crystal  case  theory  remark  result
an extra Au atom in amorphous TiN  relaxed from the largest voids, mean over sites  RPBE on r²SCAN geometries  the same calculation in r2SCAN missed its lab check; a learned potential made the glass; other atoms move most in some hops; some hops don't start from their lowest state; an estimate, as the glass settled further at some sites; the glass settled further at some sites; single hops understate the barrier to diffusion  solution energy at the easiest hop's saddle against bulk Au 3.93 eV
In_i in amorphous Ni₅₅W₄₅  initial guess: largest voids, structure relaxed, mean across sites  r2SCAN meta-GGA  not checked against measurements; a learned potential made the glass; other atoms move most in some hops; some hops end in hardly any well  solution energy at the easiest hop's saddle against bulk In 2.92 eV
Si_i in amorphous TaN  initial guess: largest voids, structure relaxed, mean across sites  r2SCAN meta-GGA  this method missed its lab check; a learned potential made the glass; the glass settled further at some sites; a lower path may be missing; an estimate, as the glass settled further at some sites; single hops understate the barrier to diffusion  solution energy at the easiest hop's saddle against bulk Si 2.34 eV
Li_i in amorphous TaC  initial guess: largest voids, structure relaxed, mean across sites  r2SCAN meta-GGA  this method missed its lab check; a learned potential made the glass; the glass settled further at some sites; an estimate, as the glass settled further at some sites; single hops understate the barrier to diffusion  solution energy at the easiest hop's saddle against bulk Li 0.68 eV